Calculations on the reaction In-O-H* + SiH3(NiPr2) → In-O-SiH3* + HNiPr2 (next cycle's ligand exchange; following O-H* + InMe3 → O-InMe2* + CH4 and then O-InMe2* + H2O → O-InMe(OH)* + CH4 and then O-InMe(OH)* + H2O → O-In(OH)2* + CH4; the grafted In is bonded to one O and one OH of the surface) on α-cristobalite SiO₂(101) slab with 4.9 single Si–OH groups per square nanometer of surface (1.63 nm² cell) with r2SCAN+rVV10 (remark: the starting surface has a lower form) yield a highest occupied orbital energy E_HOMO of the unreacted slab (vacuum level at zero) of -7.62 eV, an E_LUMO of the slab vs. vacuum (before the step) of -2.60 eV and a Δμz per cell at the TS relative to the surface before reaction (z along the outward normal) of 0.18 e Å.